Relaxed structures from a DFT study of interstitial H near the interface of amorphous ZrO2 on amorphous Al2O3

They can include metastable forms and reference structures, such as a clean host or a free molecule. Learned potentials proposed many of the starting structures, and made any amorphous part.

A periodic cell (Al52HO158Zr40, charge +1), relaxed in HSE06:
251
Lattice="11 0 0 0 11 0 0 0 23.5601" pbc="T T T"
Al 3.265 7.124 0.127
O 0.699 4.495 0.165
Zr 0.007 6.544 0.181
Zr 4.62 2.205 0.443
O 7.152 7.294 0.401
Zr 1.113 9.456 0.42
O 9.609 3.071 0.538
O 2.299 0.138 0.603
O 3.719 5.399 0.579
Zr 8.129 1.775 0.839
O 10.108 8.28 1.068
Zr 8.054 8.914 1.07
Zr 4.486 9.958 1.082
O 1.66 7.547 1.277
O 8.591 10.934 1.418
O 4.375 7.741 1.458
O 7.393 5.019 1.586
O 0.858 1.941 1.686
O 6.319 9.796 1.761
Zr 5.306 5.735 1.931
O 4.351 1.032 2.007
O 4.98 3.629 2.009
O 10.205 5.845 2.11
Zr 0 3.803 2.18
O 0.748 9.812 2.398
O 6.959 1.599 2.599
O 3.309 9.839 2.717
Zr 2.075 0.579 2.778
O 1.588 4.321 3.119
Zr 10.639 8.057 3.08
O 8.497 8.938 3.119
Zr 2.98 7.908 3.284
Zr 8.277 5.35 3.388
O 3.924 6.112 3.407
O 6.649 6.708 3.369
Zr 7.427 10.768 3.452
Zr 5.18 2.357 3.607
O 9.471 3.604 3.563
O 1.247 7.089 3.922
O 3.298 1.567 4.125
O 9.059 0.73 4.198
O 6.942 3.933 4.202
O 9.389 6.953 4.388
O 0.978 0.732 4.47
O 6.063 9.584 4.469
Zr 2.671 4.956 4.639
O 4.417 3.889 4.702
Zr 7.462 7.951 4.872
Zr 8.347 2.503 5.007
O 10.889 8.962 4.974
O 6.475 1.462 5.153
O 3.474 8.376 5.168
Zr 10.395 10.837 5.524
O 8.47 9.672 5.642
O 1.819 3.389 5.679
O 7.524 5.991 5.692
Zr 2.328 1.399 5.973
Zr 5.851 4.743 5.976
Zr 10.918 7.156 6.076
O 1.619 5.924 6.167
Zr 4.789 9.461 6.163
O 4.136 0.425 6.335
O 10.012 1.939 6.268
O 10.232 5.184 6.305
O 4.169 5.881 6.47
O 7.741 3.495 6.675
O 6.514 8.336 6.654
O 1.277 10.873 6.775
O 4.897 3.272 7.186
Zr 0.764 4.142 7.243
O 1.126 8.1 7.445
Zr 5.757 1.433 7.45
Zr 8.52 5.264 7.513
O 9.413 7.314 7.64
Zr 7.817 9.727 7.567
O 9.919 10.466 7.576
O 7.783 0.828 7.651
Zr 2.901 6.91 7.657
O 1.593 2.325 7.93
O 5.83 10.372 7.93
O 6.453 5.31 7.953
O 3.787 8.741 7.971
Zr 9.563 1.623 8.244
O 10.034 3.74 8.417
Zr 0.744 9.883 8.447
O 1.584 5.471 8.552
O 4.055 1.045 8.963
Zr 5.12 4.267 9.002
O 6.201 2.467 9.198
O 4.105 6.086 9.449
O -0.001 0.734 9.512
O 8.623 5.595 9.541
O 8.377 9.268 9.47
Zr 4.33 10.057 9.544
Zr 2.27 1.791 9.789
O 3.248 3.649 9.773
O 2.21 10.447 9.783
Zr 9.477 7.455 9.905
O 0.074 8.719 10.035
O 8.964 2.196 10.107
O 5.769 8.53 10.185
O 2.3 7.403 10.355
Zr 2.179 5.336 10.49
O 0.84 3.759 10.646
Zr 9.615 4.078 10.603
O 5.84 10.976 10.708
Zr 5.568 1.922 11.039
O 5.608 4.083 11.034
O 10.629 6.093 11.099
Zr 4.468 7.308 11.106
Zr 7.297 9.633 11.173
Zr 10.192 0.87 11.44
O 3.679 1.627 11.482
O 3.663 9.153 11.454
O 8.455 7.867 11.58
Zr 1.559 8.962 11.566
O 1.272 1.464 11.739
O 8.241 0.344 11.907
O 8.253 4.495 12.122
O 10.164 2.746 12.245
Al 6.534 4.869 12.237
O 3.276 5.923 12.246
O 6.171 6.6 12.204
O 10.94 10.12 12.283
Al 0.861 3.201 12.36
Al 2.697 1.247 12.919
O 6.449 2.115 12.862
Al 10.777 6.301 12.866
O 1.141 7.478 13.037
Al 7.566 7.373 13.107
O 0.653 4.796 13.222
O 6.997 9.126 13.153
O 2.094 10.486 13.38
Al 8.1 1.372 13.464
O 2.176 2.909 13.55
O 9.104 6.342 13.687
O 9.797 0.759 13.845
Al 2.745 6.621 13.828
O 4.175 0.712 13.886
O 6.609 4.67 14.003
Al 0.289 10.672 14.039
Al 8.4 4.581 14.093
O 3.567 8.221 14.144
Al 5.607 1.579 14.334
O 8.626 2.848 14.421
Al 3.553 10.045 14.402
O 7.012 0.523 14.687
Al 1.489 4.059 14.837
O 4.375 5.952 14.796
Al 6.883 9.751 14.8
O 6.779 7.355 14.909
O 0.828 1.175 15.07
Al 10.189 2.121 15.067
O 1.92 5.802 15.248
Al 4.937 7.624 15.195
Al 5.431 4.681 15.286
O 5.209 9.594 15.378
O 10.79 9.647 15.396
O 5.24 2.876 15.502
O 10.8 3.817 15.488
O 8.212 9.211 15.831
O 8.392 5.213 15.958
O 2.984 10.668 15.972
Al 8.194 7.331 16.081
Al 2.151 1.258 16.208
O 2.338 3.126 16.181
O 9.962 7.078 16.381
O 9.621 1.229 16.494
Al 9.32 10.434 16.533
Al 10.176 5.155 16.598
Al 0.03 8.46 16.68
O 4.407 7.754 16.892
Al 2.097 6.183 16.987
O 5.845 4.857 17.067
Al 4.318 10.014 17.106
Al 5.506 2.547 17.254
O 1.591 7.876 17.341
O 4.946 0.847 17.372
O 7.23 2.816 17.525
Al 7.644 4.635 17.509
H 4.014 1.125 17.648
O 0.62 5.451 17.562
O 7.385 7.177 17.695
O 7.999 0.004 17.822
Al 8.528 1.67 17.765
O 10.331 9.704 17.815
O 2.542 1.47 17.929
Al 2.522 3.364 17.954
O 3.168 5.209 17.998
O 9.5 4.301 18.076
Al 5.699 7.73 18.066
O 5.654 9.474 18.246
O 2.996 9.997 18.421
O 4.367 3.185 18.53
Al 4.86 5.013 18.625
Al 2.12 8.59 18.89
Al 7.039 10.199 19.015
O 1.152 3.514 19.126
O 7.582 5.091 19.248
O 9.113 2.048 19.346
Al 0.109 5.027 19.257
O 5.299 6.613 19.34
Al 10.679 10.351 19.43
Al 2.663 0.425 19.499
Al 8.03 6.897 19.474
O 0.85 0.605 19.737
O 9.764 6.733 19.659
Al 8.777 3.819 19.785
O 7.741 8.779 19.767
O 0.647 8.938 19.825
O 1.139 6.202 20.169
O 3.019 7.897 20.208
O 6.705 0.413 20.314
O 2.739 1.973 20.446
Al 0.982 2.288 20.398
O 5.271 4.44 20.417
Al 3.936 3.209 20.619
Al 0.005 7.499 20.611
O 9.436 10.785 20.572
Al 8.254 1.285 20.747
O 10.236 4.191 20.738
O 3.728 10.601 20.791
O 7.792 3.034 21.056
Al 2.68 6.291 21.053
Al 5.689 6.054 21.176
O 7.258 6.893 21.173
O 2.941 4.502 21.381
Al 3.953 8.84 21.419
Al 5.263 0.241 21.464
Al 7.251 8.617 21.477
O 5.036 2.214 21.609
O 5.664 9.326 21.672
Al 6.353 3.427 21.882
O 4.306 6.926 21.951
O 0.44 2.393 22.108
O 0.02 8.009 22.303
Al 9.519 10.629 22.33
O 8.48 1.028 22.504
Al 10.324 3.83 22.576
O 6.342 5.04 22.588
O 8.397 9.307 22.61
O 1.928 6.335 22.691
O 9.392 5.466 22.95
O 3.116 8.91 23.079
O 0.06 10.927 23.073
O 5.07 0.312 23.234
Al 2.464 4.529 23.153
Al 1.252 1.522 23.517
O 6.559 2.66 23.524
O 2.753 2.756 23.458
Al 7.714 5.702 23.503

A periodic cell (Al52HO158Zr40, charge +1), relaxed in HSE06:
251
Lattice="11 0 0 0 11 0 0 0 23.5601" pbc="T T T"
O 0.72 4.497 0.139
Al 3.298 7.133 0.077
Zr 0.038 6.548 0.169
O 7.183 7.28 0.424
Zr 1.139 9.457 0.398
Zr 4.625 2.233 0.45
O 9.634 3.069 0.508
O 3.748 5.401 0.537
O 2.323 0.142 0.586
Zr 8.13 1.806 0.84
Zr 4.502 9.96 1.042
O 10.137 8.274 1.072
Zr 8.082 8.902 1.069
O 1.71 7.557 1.228
O 4.402 7.745 1.415
O 8.588 10.952 1.422
O 7.422 4.997 1.584
O 0.88 1.942 1.678
O 6.334 9.789 1.737
Zr 5.326 5.744 1.908
O 4.362 1.056 2.007
O 4.989 3.649 2.013
O 10.244 5.845 2.101
Zr 0.009 3.807 2.17
O 0.786 9.794 2.387
O 6.97 1.627 2.611
O 3.344 9.849 2.682
Zr 2.087 0.573 2.77
O 1.596 4.314 3.111
Zr 10.665 8.038 3.086
O 8.511 8.945 3.119
Zr 3.001 7.913 3.233
Zr 8.278 5.341 3.395
O 3.94 6.115 3.377
O 6.668 6.702 3.358
Zr 7.419 10.774 3.395
O 9.472 3.582 3.547
Zr 5.17 2.376 3.618
O 1.289 7.062 3.864
O 3.288 1.579 4.12
O 6.949 3.944 4.218
O 9.02 0.688 4.256
O 9.4 6.942 4.387
O 0.977 0.715 4.467
O 6.104 9.612 4.476
Zr 2.659 4.992 4.628
O 4.407 3.911 4.701
Zr 7.47 7.955 4.878
Zr 8.339 2.496 5.019
O 10.934 8.943 4.969
O 3.49 8.397 5.115
O 6.44 1.506 5.179
Zr 10.404 10.811 5.541
O 1.823 3.405 5.671
O 7.515 5.999 5.714
O 8.543 9.563 5.706
Zr 2.316 1.404 5.966
Zr 5.832 4.757 5.988
Zr 10.878 7.157 6.111
O 1.589 5.943 6.163
Zr 4.78 9.459 6.15
O 4.128 0.422 6.308
O 10.021 1.943 6.274
O 10.204 5.175 6.306
O 4.147 5.899 6.46
O 6.496 8.34 6.65
O 7.741 3.485 6.691
O 1.272 10.872 6.785
O 4.884 3.274 7.193
Zr 0.744 4.138 7.227
Zr 5.741 1.427 7.428
Zr 8.502 5.245 7.535
O 1.109 8.104 7.46
O 7.776 0.822 7.63
Zr 7.805 9.721 7.581
O 9.917 10.477 7.599
Zr 2.877 6.908 7.672
O 9.419 7.284 7.679
O 1.572 2.328 7.916
O 5.816 10.375 7.927
O 6.434 5.297 7.967
O 3.772 8.741 7.955
Zr 9.554 1.626 8.246
O 10.02 3.739 8.431
O 1.554 5.465 8.545
Zr 0.735 9.882 8.46
O 4 1.014 8.911
Zr 5.108 4.24 9.021
O 6.171 2.434 9.211
O 4.097 6.069 9.445
O 0.002 0.748 9.52
O 8.363 9.255 9.477
Zr 4.316 10.049 9.531
O 8.599 5.579 9.568
Zr 2.263 1.785 9.768
O 3.22 3.652 9.753
O 2.196 10.427 9.805
Zr 9.464 7.44 9.922
O 0.054 8.717 10.047
O 8.949 2.188 10.12
O 5.764 8.515 10.18
O 2.292 7.403 10.314
Zr 2.161 5.333 10.478
Zr 9.596 4.068 10.626
O 0.821 3.763 10.658
O 5.828 10.963 10.692
Zr 5.601 1.903 11.075
O 5.59 4.055 11.058
O 10.607 6.088 11.119
Zr 4.467 7.292 11.097
Zr 7.281 9.624 11.179
Zr 10.196 0.864 11.449
O 3.691 1.641 11.442
O 3.657 9.131 11.457
O 8.437 7.864 11.593
Zr 1.557 8.954 11.557
O 1.285 1.46 11.737
O 8.24 0.329 11.921
O 8.226 4.475 12.16
O 3.251 5.931 12.224
O 6.155 6.564 12.223
O 10.169 2.735 12.261
Al 6.5 4.83 12.286
O 10.96 10.127 12.293
Al 0.872 3.19 12.366
Al 2.727 1.237 12.889
O 6.48 2.111 12.897
Al 10.766 6.297 12.883
O 1.135 7.476 13.029
Al 7.546 7.357 13.106
O 0.665 4.795 13.229
O 6.947 9.107 13.152
O 2.111 10.492 13.411
Al 8.117 1.349 13.491
O 2.199 2.902 13.55
O 9.085 6.333 13.702
O 4.254 0.66 13.77
Al 2.734 6.622 13.814
O 9.806 0.748 13.863
O 6.568 4.588 14.055
Al 8.37 4.559 14.124
Al 0.311 10.682 14.052
O 3.591 8.208 14.157
Al 5.629 1.544 14.349
O 8.633 2.831 14.449
Al 3.595 10.049 14.4
O 7.024 0.482 14.707
O 4.353 5.858 14.733
Al 1.495 4.104 14.824
Al 6.866 9.704 14.811
O 6.763 7.336 14.904
O 0.832 1.202 15.075
Al 10.199 2.121 15.088
Al 4.924 7.518 15.192
Al 5.368 4.582 15.334
O 1.902 5.858 15.252
O 10.809 9.656 15.408
O 10.819 3.819 15.499
O 5.205 9.588 15.453
O 5.195 2.735 15.613
O 8.224 9.175 15.803
O 3.124 10.86 15.93
O 8.384 5.197 15.964
Al 2.195 1.368 16.15
Al 8.194 7.293 16.069
O 2.398 3.218 16.151
O 9.965 7.058 16.372
O 9.6 1.224 16.506
Al 9.294 10.427 16.511
Al 10.187 5.151 16.609
Al 0.009 8.45 16.681
O 4.386 7.519 16.863
Al 2.134 6.254 16.991
O 5.823 4.881 17.072
Al 4.378 10.178 17.116
Al 5.403 2.382 17.399
O 1.57 7.924 17.373
Al 7.61 4.613 17.51
O 7.141 2.793 17.55
O 0.649 5.463 17.558
Al 8.465 1.662 17.749
O 7.393 7.167 17.688
O 10.263 9.665 17.809
O 7.953 10.988 17.787
O 4.851 0.791 17.903
O 2.287 1.544 17.897
Al 2.466 3.464 17.935
O 3.156 5.245 18.015
Al 5.675 7.66 18.012
O 9.504 4.304 18.072
O 5.648 9.394 18.196
O 2.999 10.039 18.326
H 1.115 1.09 18.594
O 4.281 3.213 18.573
Al 4.845 5.024 18.619
Al 2.119 8.69 18.899
Al 6.992 10.189 18.989
Al 3.36 0.583 19.163
O 1.193 3.603 19.189
O 7.597 5.101 19.248
O 9.026 2.067 19.324
Al 0.115 5.092 19.271
O 5.302 6.608 19.35
O 0.537 0.866 19.41
Al 10.595 10.374 19.384
Al 8.05 6.917 19.454
O 9.793 6.787 19.651
Al 8.786 3.828 19.783
O 7.763 8.81 19.76
O 0.657 9.06 19.852
O 1.156 6.278 20.152
O 3.033 7.963 20.19
O 6.76 0.401 20.322
O 2.789 1.879 20.349
Al 1.057 2.318 20.387
O 5.304 4.431 20.417
Al 3.944 3.203 20.586
Al 0.033 7.575 20.606
O 3.965 10.613 20.633
O 9.47 10.826 20.615
O 10.241 4.231 20.733
Al 8.272 1.303 20.76
Al 2.707 6.322 21.014
O 7.845 3.062 21.113
Al 5.723 6.058 21.155
O 7.288 6.906 21.155
O 2.941 4.496 21.334
Al 4.027 8.87 21.376
Al 5.371 0.258 21.493
Al 7.3 8.626 21.473
O 5.061 2.219 21.582
O 5.727 9.322 21.765
Al 6.362 3.45 21.869
O 4.326 6.932 21.909
O 0.478 2.388 22.071
O 0.071 8.049 22.31
Al 9.529 10.649 22.364
O 8.452 1.018 22.526
Al 10.339 3.842 22.551
O 6.364 5.062 22.585
O 8.452 9.289 22.617
O 1.954 6.336 22.655
O 9.418 5.483 22.948
O 3.154 8.937 23.026
Al 2.482 4.54 23.115
O 0.076 10.956 23.088
O 5.091 0.347 23.238
O 2.764 2.764 23.424
Al 1.267 1.525 23.511
O 6.558 2.684 23.523
Al 7.742 5.694 23.508

A periodic cell (Al52HO158Zr40, net moment 1 μB), relaxed in HSE06:
251
Lattice="11 0 0 0 11 0 0 0 23.5601" pbc="T T T"
Al 3.27 7.112 0.104
O 0.693 4.492 0.154
Zr 0.009 6.539 0.172
Zr 4.613 2.211 0.422
Zr 1.101 9.449 0.397
O 9.596 3.071 0.526
O 7.117 7.26 0.466
O 2.286 0.135 0.587
O 3.719 5.391 0.567
Zr 8.114 1.778 0.811
Zr 4.469 9.964 1.05
O 10.087 8.264 1.062
Zr 8.042 8.896 1.056
O 1.64 7.54 1.28
O 4.365 7.736 1.444
O 8.561 10.931 1.421
O 7.402 4.992 1.593
O 0.845 1.933 1.677
O 6.301 9.784 1.74
Zr 5.318 5.743 1.911
O 4.344 1.036 1.992
O 4.981 3.634 2.005
O 10.211 5.837 2.112
Zr 10.991 3.798 2.169
O 0.739 9.802 2.384
O 6.953 1.61 2.591
O 3.302 9.839 2.693
Zr 2.063 0.571 2.763
O 1.581 4.308 3.113
Zr 10.645 8.04 3.067
O 8.488 8.933 3.111
Zr 2.975 7.902 3.252
Zr 8.274 5.337 3.392
O 3.921 6.107 3.389
O 6.647 6.691 3.375
Zr 7.414 10.769 3.401
Zr 5.168 2.364 3.597
O 9.467 3.586 3.561
O 1.253 7.067 3.913
O 3.283 1.569 4.11
O 9.029 0.695 4.225
O 6.942 3.93 4.212
O 9.39 6.946 4.384
O 0.97 0.716 4.465
O 6.086 9.595 4.469
Zr 2.662 4.964 4.624
O 4.409 3.894 4.703
Zr 7.467 7.949 4.872
Zr 8.337 2.489 5.013
O 10.91 8.95 4.96
O 3.48 8.388 5.129
O 6.452 1.481 5.162
Zr 10.393 10.814 5.531
O 1.819 3.386 5.67
O 7.523 5.988 5.706
O 8.513 9.602 5.681
Zr 2.32 1.391 5.961
Zr 5.842 4.746 5.984
Zr 10.915 7.149 6.074
Zr 4.785 9.455 6.148
O 1.617 5.922 6.165
O 4.131 0.417 6.309
O 10.014 1.927 6.268
O 10.228 5.175 6.298
O 4.17 5.894 6.467
O 6.503 8.33 6.648
O 7.748 3.484 6.682
O 1.274 10.863 6.775
O 4.896 3.268 7.191
Zr 0.76 4.132 7.232
Zr 5.748 1.422 7.439
O 1.122 8.095 7.443
Zr 8.52 5.253 7.519
O 7.781 0.817 7.639
Zr 7.811 9.714 7.575
O 9.921 10.464 7.59
Zr 2.894 6.903 7.672
O 9.424 7.292 7.653
O 1.587 2.318 7.92
O 5.823 10.367 7.92
O 6.452 5.292 7.962
O 3.782 8.738 7.957
Zr 9.564 1.613 8.245
O 10.034 3.73 8.416
O 1.575 5.458 8.543
Zr 0.746 9.876 8.455
O 4.022 1.018 8.918
Zr 5.125 4.239 9.017
O 6.185 2.433 9.21
O 4.113 6.068 9.44
O 0.007 0.734 9.516
O 8.622 5.583 9.548
O 8.373 9.252 9.472
Zr 4.327 10.05 9.535
Zr 2.276 1.785 9.78
O 3.244 3.645 9.762
O 2.208 10.431 9.791
Zr 9.478 7.442 9.909
O 0.07 8.712 10.039
O 8.964 2.184 10.11
O 5.776 8.521 10.171
O 2.307 7.405 10.303
Zr 2.173 5.335 10.481
O 0.849 3.748 10.644
Zr 9.624 4.065 10.608
O 5.843 10.966 10.689
O 5.617 4.06 11.05
Zr 5.607 1.905 11.081
O 10.639 6.079 11.094
Zr 4.481 7.294 11.09
Zr 7.295 9.622 11.182
O 3.669 9.133 11.446
Zr 10.205 0.864 11.453
O 3.704 1.622 11.462
O 8.463 7.863 11.588
Zr 1.567 8.951 11.565
O 1.298 1.455 11.737
O 8.246 0.332 11.911
O 8.265 4.478 12.12
O 10.188 2.743 12.242
O 3.266 5.927 12.207
O 6.184 6.583 12.189
Al 6.548 4.853 12.251
O 10.966 10.121 12.285
Al 0.889 3.19 12.362
Al 2.733 1.232 12.915
O 6.474 2.104 12.899
Al 10.787 6.288 12.863
O 1.147 7.469 13.012
Al 7.566 7.36 13.111
O 0.686 4.793 13.216
O 6.979 9.112 13.153
O 2.111 10.486 13.401
Al 8.115 1.346 13.487
O 2.205 2.898 13.55
O 9.118 6.326 13.68
O 4.236 0.662 13.832
O 9.824 0.761 13.834
Al 2.764 6.601 13.814
O 6.633 4.657 14.014
Al 8.418 4.57 14.114
O 3.559 8.207 14.146
Al 0.317 10.684 14.055
Al 5.627 1.547 14.376
O 8.643 2.835 14.425
Al 3.574 10.033 14.429
O 7.03 0.477 14.69
O 4.39 5.904 14.67
Al 1.51 4.077 14.842
Al 6.861 9.705 14.823
O 6.786 7.343 14.898
O 0.836 1.196 15.088
Al 10.206 2.123 15.081
O 1.946 5.822 15.25
Al 4.92 7.568 15.193
Al 5.421 4.655 15.275
O 5.189 9.527 15.428
O 10.803 9.645 15.392
O 5.227 2.862 15.501
O 10.812 3.832 15.485
O 8.22 9.19 15.831
O 8.411 5.214 15.96
O 3.037 10.777 15.956
Al 8.198 7.318 16.086
Al 2.167 1.324 16.23
O 2.37 3.184 16.172
O 9.969 7.085 16.383
O 9.593 1.222 16.483
Al 9.316 10.424 16.54
Al 10.206 5.175 16.608
Al 0.044 8.463 16.683
O 4.377 7.419 16.861
Al 2.18 6.222 16.995
O 5.833 4.864 17.051
Al 4.341 10.291 17.157
O 5.226 0.811 17.331
Al 5.474 2.506 17.273
O 1.609 7.903 17.34
O 7.225 2.847 17.52
Al 7.63 4.652 17.503
O 0.662 5.482 17.554
Al 8.48 1.653 17.746
O 7.364 7.154 17.681
O 10.347 9.709 17.811
O 8.008 10.971 17.822
O 2.414 1.535 17.936
Al 2.491 3.374 17.968
Al 5.641 7.667 18.018
O 9.53 4.346 18.097
O 3.15 5.197 18.064
O 5.584 9.403 18.197
O 2.989 10.038 18.393
O 4.36 3.195 18.552
Al 4.859 5.009 18.617
H 4.644 0.858 18.904
Al 2.129 8.636 18.883
Al 6.957 10.191 18.952
O 1.125 3.536 19.153
Al 0.097 5.037 19.243
O 7.578 5.095 19.247
O 9.089 2.043 19.321
Al 2.726 0.497 19.448
O 5.305 6.598 19.357
Al 10.697 10.367 19.425
Al 8.001 6.91 19.467
O 9.735 6.782 19.664
O 7.684 8.789 19.729
O 0.866 0.602 19.762
Al 8.768 3.814 19.774
O 0.653 8.947 19.826
O 1.105 6.203 20.19
O 3.017 7.89 20.184
O 6.695 0.379 20.306
Al 0.98 2.277 20.393
O 5.299 4.431 20.435
O 2.726 1.996 20.477
Al 3.947 3.208 20.578
Al 10.994 7.519 20.606
O 9.438 10.777 20.566
Al 8.238 1.266 20.723
O 10.202 4.21 20.747
O 3.661 10.578 20.836
O 7.783 3.017 21.046
Al 2.666 6.287 21.029
Al 5.685 6.062 21.177
O 7.249 6.915 21.186
Al 5.217 0.251 21.43
O 2.958 4.511 21.367
Al 7.223 8.65 21.434
Al 3.926 8.841 21.412
O 5.027 2.213 21.603
O 5.634 9.328 21.678
Al 6.339 3.44 21.852
O 4.294 6.931 21.951
O 0.421 2.393 22.104
O 0.032 8.028 22.309
Al 9.506 10.616 22.316
O 8.46 1.011 22.493
Al 10.313 3.831 22.56
O 6.343 5.046 22.595
O 8.376 9.293 22.6
O 1.925 6.331 22.683
O 9.386 5.477 22.96
Al 2.463 4.527 23.131
O 3.094 8.899 23.083
O 0.034 10.925 23.083
O 5.059 0.322 23.218
Al 1.241 1.522 23.502
O 6.551 2.672 23.509
O 2.741 2.757 23.457
Al 7.71 5.693 23.512
